crystal  system  theory  remark  result
NH2/NH-terminated amorphous Si3N4 (4.3 NH2/nm², 4.3 NH/nm²)  reaction Mo(MeCp)(CO)2(NO) → Mo(MeCp)(CO)(NO)* + CO (Mo(MeCp)(CO)2(NO) = dicarbonyl(methylcyclopentadienyl)(nitrosyl)molybdenum) at a full inhibitor layer of acetylacetone (enol) (bound by Hacac + NH2* → C5H7O2* + NH3; 3.4 per nm²), less one molecule per cell,, 1.16 nm² surface unit cell, gas-phase pressure of 10 Pa  transition-state theory on r2SCAN+rVV10  not checked against measurements; an unconfirmed saddle; its edge-sharing tetrahedra may be unusually reactive; one patch of a glass that a learned potential made; the slab has a lower form; with estimated vibrations  lg(r_net / s⁻¹) per site, competing pathways excluded, T = 150 °C -22.1; lg(r_net / s⁻¹) per site, competing pathways excluded, T = 250 °C -18.2; lg(r_net / s⁻¹) per site, competing pathways excluded, T = 350 °C -15.5
clean Ru(0001) surface  reaction HfCl4 → HfCl3* + Cl* at a full inhibitor layer of diethyl disulfide (bound by Et2S2 → 2 C2H5S*; 2.5 per nm²), 1.57 nm² surface unit cell, gas-phase pressure of 10 Pa  transition-state theory on r2SCAN+rVV10  not checked against measurements; the inhibitors move aside, over an unknown barrier; the product can fall back, so it assumes a further step that takes 1 s; the top may be a constrained point on the way into the layer; with estimated vibrations  lg(r_net / s⁻¹) per site, competing pathways excluded, T = 150 °C -3.0; lg(r_net / s⁻¹) per site, competing pathways excluded, T = 250 °C -3.7; lg(r_net / s⁻¹) per site, competing pathways excluded, T = 350 °C -5.1
amorphous Al2O3 with 7.2 OH per 100 Å² of surface  reaction [C2H3O2]* + Hf(NMe2)4 → NMe2* + [C2H3O2]Hf(NMe2)3* (Hf(NMe2)4 = tetrakis(dimethylamido)hafnium) at a full inhibitor layer of acetic acid (bound by AcOH + OH* → C2H3O2* + H2O; 5.4 per nm²), less one molecule per cell,, 1.11 nm² surface unit cell, gas-phase pressure of 10 Pa  transition-state theory on rev-vdW-DF2//r2SCAN+rVV10  not checked against measurements; in the adsorbed product the ligand only bridges to the surface; one patch of a glass that a learned potential made; the product can fall back, so it assumes a further step that takes 1 s; the reference layer relaxed to a lower form; the slab has a lower form; with estimated vibrations  lg(r_net / s⁻¹) per site, competing pathways excluded, T = 150 °C -18.3; lg(r_net / s⁻¹) per site, competing pathways excluded, T = 250 °C -16.0; lg(r_net / s⁻¹) per site, competing pathways excluded, T = 350 °C -15.6
amorphous SiO2 with 4.1 OH per 100 Å² of surface  reaction O-H* + MoCl5 → O-MoCl4* + HCl at a full inhibitor layer of phenylphosphonic acid (bound by PhPO3H2 + OH* → PC6H6O3* + H2O; 3.4 per nm²), less one molecule per cell,, 1.45 nm² surface unit cell, gas-phase pressure of 10 Pa  transition-state theory on optB88-vdW//r2SCAN+rVV10  not checked against measurements; from a constrained structure, not a true saddle; one patch of a glass that a learned potential made; the slab has a lower form; with estimated vibrations  lg(r_net / s⁻¹) per site, competing pathways excluded, T = 250 °C -9.4; lg(r_net / s⁻¹) per site, competing pathways excluded, T = 400 °C -4.5; lg(r_net / s⁻¹) per site, competing pathways excluded, T = 550 °C -3.2
Si(100)-(2×1) with two H per dimer, one on each dimer atom  reaction Si-H* + B2H6 → Si-B2H5* + H2, 1.18 nm² surface unit cell, gas-phase pressure of 10 Pa  transition-state theory on HSE06-D3(BJ)//r2SCAN+rVV10  r2SCAN+rVV10 missed its lab check on sticking probabilities; a lower path may exist; other bonds change too  lg(r_net / s⁻¹) per site, competing pathways excluded, T = 150 °C -11.4; lg(r_net / s⁻¹) per site, competing pathways excluded, T = 250 °C -8.8; lg(r_net / s⁻¹) per site, competing pathways excluded, T = 350 °C -7.0; lg(r_net / s⁻¹) per site, competing pathways excluded, T = 450 °C -5.6
bare W(110)  reaction SiMe2(nOct)(NMe2) → SiMe2(nOct)* + NMe2* (SiMe2(nOct)(NMe2) = (dimethylamino)dimethyl(octyl)silane), 1.48 nm² cell, gas at 10 Pa  transition-state theory on r2SCAN+rVV10  this method missed its lab check on sticking probabilities; a lower path may exist; crowded by its periodic images; with estimated vibrations  lg(r_net / s⁻¹) per site, competing pathways excluded, T = 150 °C 4.1; lg(r_net / s⁻¹) per site, competing pathways excluded, T = 250 °C 4.2; lg(r_net / s⁻¹) per site, competing pathways excluded, T = 350 °C 4.2; lg(r_net / s⁻¹) per site, competing pathways excluded, T = 450 °C 4.1
amorphous HfO2 with 6.7 OH per 100 Å² of surface  reaction O-[C3H9Si]* + Hf(OtBu)4 → O-Hf(OtBu)3* + [C3H9Si]OtBu (Hf(OtBu)4 = tetrakis(tert-butoxo)hafnium) at a full inhibitor layer of (dimethylamino)trimethylsilane (bound by SiMe3(NMe2) + H* → SiC3H9* + C2H7N; 2.5 per nm²), 1.19 nm² surface unit cell, gas-phase pressure of 10 Pa  transition-state theory on rev-vdW-DF2//r2SCAN+rVV10  not checked against measurements; crowded by its periodic images; one patch of a glass that a learned potential made; with estimated vibrations  lg(r_net / s⁻¹) per site, competing pathways excluded, T = 150 °C -25.2; lg(r_net / s⁻¹) per site, competing pathways excluded, T = 250 °C -21.9; lg(r_net / s⁻¹) per site, competing pathways excluded, T = 350 °C -19.7
bare Pt(111)  reaction Ru(tmm)(CO)3 → Ru(tmm)(CO)2* + CO* (Ru(tmm)(CO)3 = tricarbonyl(trimethylenemethane)ruthenium) at a full inhibitor layer of aniline (bound by aniline → aniline*; 1.8 per nm²), 1.67 nm² cell, gas at 10 Pa  transition-state theory on r2SCAN+rVV10  not checked against measurements; from a constrained structure, not a true saddle; the inhibitors move aside, over an unknown barrier; the top may be a constrained point on the way into the layer; with estimated vibrations  lg(r_net / s⁻¹) per site, competing pathways excluded, T = 150 °C 0.7; lg(r_net / s⁻¹) per site, competing pathways excluded, T = 250 °C 0.2; lg(r_net / s⁻¹) per site, competing pathways excluded, T = 350 °C -0.1
bare TiN(100)  reaction Hf(NEtMe)4 → Hf(NEtMe)3* + NEtMe* (Hf(NEtMe)4 = tetrakis(ethylmethylamido)hafnium), 1.16 nm² cell, gas at 10 Pa  transition-state theory on r2SCAN+rVV10  this method missed its lab check on sticking probabilities; crowded by its periodic images; the product can fall back, so it assumes a further step that takes 1 s; with estimated vibrations  lg(r_net / s⁻¹) per site, competing pathways excluded, T = 150 °C -5.5; lg(r_net / s⁻¹) per site, competing pathways excluded, T = 250 °C -4.6; lg(r_net / s⁻¹) per site, competing pathways excluded, T = 350 °C -4.0; lg(r_net / s⁻¹) per site, competing pathways excluded, T = 450 °C -4.9
clean Co(0001) surface  reaction Ru(EtCp)2 → C14H17Ru* + H* (by C-H scission; Ru(EtCp)2 = bis(ethylcyclopentadienyl)ruthenium) at a full inhibitor layer of butanethiol (bound by BuSH → C4H9S* + ½ H2; 6.1 per nm²), less one molecule per cell,, 1.47 nm² surface unit cell, gas-phase pressure of 10 Pa  transition-state theory on r2SCAN+rVV10  not checked against measurements; an unconfirmed saddle; assumes that the H is carried off; with estimated vibrations  lg(r_net / s⁻¹) per site, competing pathways excluded, T = 150 °C -13.4; lg(r_net / s⁻¹) per site, competing pathways excluded, T = 250 °C -11.1; lg(r_net / s⁻¹) per site, competing pathways excluded, T = 350 °C -9.5
clean Mo(110) surface  reaction MoCl5 → MoCl4* + Cl* at a full inhibitor layer of butanoic acid (bound by nPrCOOH → C4H7O* + O* + ½ H2; 3.9 per nm²), 1.54 nm² surface unit cell, gas-phase pressure of 10 Pa  transition-state theory on rev-vdW-DF2//r2SCAN+rVV10  not checked against measurements; from a constrained structure, not a true saddle; other bonds change too; the adsorbed precursor is ionized, so this holds only at about one per cell; the inhibitors move aside, over an unknown barrier; the product can fall back, so it assumes a further step that takes 1 s; the top may be a constrained point on the way into the layer; with estimated vibrations  lg(r_net / s⁻¹) per site, competing pathways excluded, T = 250 °C -5.1; lg(r_net / s⁻¹) per site, competing pathways excluded, T = 400 °C -7.2; lg(r_net / s⁻¹) per site, competing pathways excluded, T = 550 °C -8.4
a-WO3 surface (4.1 OH nm⁻²) representing the native oxide of tungsten  reaction MoCl5 → MoCl4* + Cl* at a full inhibitor layer of butanethiol (bound by BuSH + OH* → C4H9S* + H2O; 4.1 per nm²), less one molecule per cell,, 1.46 nm² surface unit cell, gas-phase pressure of 10 Pa  transition-state theory on rev-vdW-DF2//r2SCAN+rVV10  not checked against measurements; a product has no bond to the surface, and might desorb; from a constrained structure, not a true saddle; one patch of a glass that a learned potential made; the product can fall back, so it assumes a further step that takes 1 s; with estimated vibrations  lg(r_net / s⁻¹) per site, competing pathways excluded, T = 250 °C -3.8; lg(r_net / s⁻¹) per site, competing pathways excluded, T = 400 °C -5.6; lg(r_net / s⁻¹) per site, competing pathways excluded, T = 550 °C -7.0
AlN(0001), with NH2 on three in four of the top Al atoms and NH3 on the rest, carrying the product of Ru(tmm)(CO)3 → Ru(tmm)(CO)2* + CO  reaction Ru(tmm)(CO)2* + H2 → Ru(tmm)(CO)(H2)* + CO, 1.00 nm² surface unit cell, gas-phase pressure of 10 Pa  transition-state theory on r2SCAN+rVV10  not checked against measurements; the adsorbed and transition states count from slightly different forms of the surface; the polar slab has an unscreened field; the precursor's own reaction is doubtful; the reference surface relaxed to a lower form; with estimated vibrations  lg(r_net / s⁻¹) per site, competing pathways excluded, T = 150 °C -21.2; lg(r_net / s⁻¹) per site, competing pathways excluded, T = 250 °C -16.4; lg(r_net / s⁻¹) per site, competing pathways excluded, T = 350 °C -13.1; lg(r_net / s⁻¹) per site, competing pathways excluded, T = 450 °C -10.8
amorphous Ta2O5 with 4.7 OH per 100 Å² of surface  reaction [C6H5N]H* + Hf(NMe2)4 → [C6H5N]Hf(NMe2)3* + HNMe2 (Hf(NMe2)4 = tetrakis(dimethylamido)hafnium) at a full inhibitor layer of aniline (bound by aniline + OH* → C6H6N* + H2O; 3.9 per nm²), 1.27 nm² surface unit cell, gas-phase pressure of 10 Pa  transition-state theory on r2SCAN+rVV10  not checked against measurements; from a constrained structure, not a true saddle; one patch of a glass that a learned potential made; the slab has a lower form; with estimated vibrations  lg(r_net / s⁻¹) per site, competing pathways excluded, T = 150 °C -16.5; lg(r_net / s⁻¹) per site, competing pathways excluded, T = 250 °C -14.6; lg(r_net / s⁻¹) per site, competing pathways excluded, T = 350 °C -13.3
Si0.5Ge0.5(100)-(2×1) with the dangling bond of each dimer atom saturated by one H  reaction Si2H6 → SiH2(SiH3)* + H* (opening one of the surface's Si-Ge bonds), 1.22 nm² surface unit cell, gas-phase pressure of 10 Pa  transition-state theory on HSE06-D3(BJ)//r2SCAN+rVV10  r2SCAN+rVV10 missed its lab check on sticking probabilities; one random arrangement of the alloy; with estimated vibrations  lg(r_net / s⁻¹) per site, competing pathways excluded, T = 150 °C -17.5; lg(r_net / s⁻¹) per site, competing pathways excluded, T = 250 °C -13.9; lg(r_net / s⁻¹) per site, competing pathways excluded, T = 350 °C -11.4; lg(r_net / s⁻¹) per site, competing pathways excluded, T = 450 °C -9.6
bare Cu(111)  reaction Ru(EtCp)2 → Ru(EtCp)* + EtCp* (Ru(EtCp)2 = bis(ethylcyclopentadienyl)ruthenium) at a full inhibitor layer of aniline (bound by aniline → C6H6N* + ½ H2; 5.4 per nm²), 1.48 nm² cell, gas at 10 Pa  transition-state theory on r2SCAN+rVV10  not checked against measurements; a surface atom is drawn up, over an unknown barrier; from a constrained structure, not a true saddle; the final products' energy is unknown; with estimated vibrations  lg(r_net / s⁻¹) per site, competing pathways excluded, T = 150 °C -39.8; lg(r_net / s⁻¹) per site, competing pathways excluded, T = 250 °C -32.3; lg(r_net / s⁻¹) per site, competing pathways excluded, T = 350 °C -27.2
OH-terminated a-MoO3 (4.1 OH/nm²) as a model for molybdenum native oxide  reaction [C4H9S]* + MoCl5 → Cl* + [C4H9S]MoCl4 at a full inhibitor layer of butanethiol (bound by BuSH + OH* → C4H9S* + H2O; 4.1 per nm²), less one molecule per cell,, 1.46 nm² surface unit cell, gas-phase pressure of 10 Pa  transition-state theory on rev-vdW-DF2//r2SCAN+rVV10  not checked against measurements; a structure isn't fully relaxed; one patch of a glass that a learned potential made; other bonds change too; with estimated vibrations  lg(r_net / s⁻¹) per site, competing pathways excluded, T = 250 °C -0.8; lg(r_net / s⁻¹) per site, competing pathways excluded, T = 400 °C -0.8; lg(r_net / s⁻¹) per site, competing pathways excluded, T = 550 °C -0.8